Ba3PBi (space group P-6m2)
functional: HSE06@PBE
calculated E_gap: 0.74 eV

TiHf2Si6 (space group C222)
functional: DFT-LDA
calculated E_gap: 0.00 eV

SnPtS4 (space group P3m1), (0001)-plane biaxial strain: +1.6%, cell clamped out of plane
functional: PBE+D3(BJ)
calculated E_gap: 0.65 eV

In4Sn (space group C2/m), under biaxial strain of -0.75% in the (001) plane
functional: GGA-PBE
calculated E_gap: 0.00 eV

Cd3Zn2S3Se2 (space group Cm), +2.25% [001]/[010] shear strain
functional: GGA-PBEsol
calculated E_gap: 0.94 eV

In2SeS, two-dimensional (2D) nanosheet, strained +2% along both in-plane axes
functional: GGA-PBE
calculated E_gap: 1.23 eV

Hf3ZrC4 (space group P4/mmm), at the lattice parameters of Hf3TiC4
functional: r²SCAN+SOC
calculated E_gap: 0.00 eV

Hf2ZrTaO8 (space group Pmm2), under biaxial strain of +1% in the (001) plane
functional: GGA-PBEsol
calculated E_gap: 0.00 eV

SrCaPt3O8 (space group R3m), under uniaxial strain of -2.4% in the [11-20] direction
functional: HSE06@PBE
calculated E_gap: 2.53 eV

Li8SnO6 (space group R-3)
functional: DFT-LDA
calculated E_gap: 4.02 eV

ZrSi3C2Ge2 (space group P3m1)
functional: DFT-LDA
calculated E_gap: 0.00 eV

Au2BrCl (space group I41md)
functional: optB88-vdW
calculated E_gap: 1.77 eV